DFT results

P3-type NaVS2 by SCAN (remark: not the ground state) → net moment 0.50 μB per atom
α-oxygen in #12, -4.5% equibiaxial strain in (100) by HSE06+D3(BJ) → net moment 1.00 μB per atom
orthorhombic Mn2SnPb3 in #42, +2.4% equibiaxial strain in (001) by v2-sregTM → net moment 1.06 μB per atom
tetragonal Fe3Ir in #123 by DFT (PBEsol) → net moment 2.19 μB per atom
triclinic CuAs2O6 in #2, ε = -2.4% along [010], all other strain components zero by CAM-B3LYP → net moment 0.11 μB per atom
orthorhombic CrRuP in #62, +2.4% biaxial strain parallel to (001), zero out-of-plane strain by DFT (PBEsol) → net moment 0.00 μB per atom
cubic Rb2MnI6 in #225 by HSEsol → net moment 0.33 μB per atom
weberite-type Gd3NbO7 in #20, +3% [010]/[100] shear strain by HSE06 hybrid DFT → net moment 1.91 μB per atom
rhombohedral Bi2RuAlO6 in #166 by AM05 → net moment 0.10 μB per atom
orthorhombic Ba4TiRuO8 in #65, -1.5% uniaxial deformation along [010] by v2-sregTM → net moment 0.14 μB per atom
triclinic Rh4Co6NiRu in #2 by HSE06 hybrid DFT → net moment 1.57 μB per atom
orthorhombic Ni2Co7 in #71, -1% equibiaxial strain in (100) by DFT (PBEsol) → net moment 1.39 μB per atom